Computed values

| formula | space group | system | functional | result |
|---|---|---|---|---|
| defect chalcopyrite HgGa₂Se₄ | I4̄, tetragonal | aluminum replacing gallium (site 2 of 2), 1 in every 10 substituted | PBEsol | lattice constant a 5.741 Å; length of lattice vector c 10.82 Å; ⟨dNN⟩ (dopant site, 4-fold coordination) 2.417 Å; change in cell volume per atom -0.046 % |
| trigonal Al₄Se₃S | P3m1, trigonal | silicon replacing aluminum (site 2 of 4), 1 in every 16 substituted | PBE+D3(BJ) | lattice constant a 3.673 Å; length of lattice vector c 16.03 Å; ⟨dNN⟩ (dopant site, 4-fold coordination) 2.410 Å; change in cell volume per atom -1.421 % |
| Hf3ZrSe8 | P2/m | sheet, 1 layer | PBE+D3(BJ) | conduction band minimum below the vacuum level 5.03 eV |
| rhombohedral ScGaAl₂O₆ | R3, rhombohedral | neutral gallium monovacancy, supercell size: 40 atoms | PBEsol | average outward movement of the atoms coordinating the defect site 0.182 Å; largest displacement magnitude among host-lattice atoms 0.433 Å |